Task: estimate the r2SCAN+rVV10 result for the (001) surface plane of YPdSi2 (yttrium palladium silicide) [Cmcm, No. 63].
Answer: electron work function 4.16 eV

Q: What does r2SCAN give for the (210) surface plane of NaAl4W3Re4O27 [Pmc21, No. 26]?
A: The electron work function is 5.43 eV.

Q: What does r2SCAN give for the (100) surface plane of CaIrSi3 (calcium iridium silicide) [I4mm, No. 107]?
A: The electron work function is 4.09 eV.

Task: estimate the r2SCAN result for the (103) surface plane of intermetallic MnCo3 [P4/mmm, No. 123].
Answer: electron work function 4.34 eV

Q: What does r2SCAN give for the (110) surface plane of intermetallic YTcRu [Imma, No. 74]?
A: The electron work function is 3.61 eV.

Q: What does r2SCAN+rVV10 give for the (211) surface plane of Mo3Sb5Te2 [I4/mmm, No. 139]?
A: The electron work function is 4.63 eV.

Task: estimate the r2SCAN result for the (102) surface plane of Sr3BiF4 (strontium bismuth fluoride) [P4/mmm, No. 123].
Answer: electron work function 2.60 eV

Task: estimate the r2SCAN result for the (001) surface of MgCoIn [P42/mmc].
Answer: electron work function 3.66 eV

Task: estimate the r2SCAN+rVV10 result for the (211) surface plane of intermetallic Nb3Ag [Pm-3n, No. 223].
Answer: electron work function 3.99 eV

Q: What does r2SCAN give for the (11-22) surface plane of intermetallic Ca2Cu9Au [P-6m2, No. 187]?
A: The electron work function is 3.79 eV.

Q: What does PBEsol give for the (10-14) surface plane of ScNbC2 (scandium niobium carbide) [R-3m, No. 166]?
A: The electron work function is 4.27 eV.

Task: estimate the r2SCAN result for the (10-14) surface plane of Ti3ON [R-3, No. 148].
Answer: electron work function 2.93 eV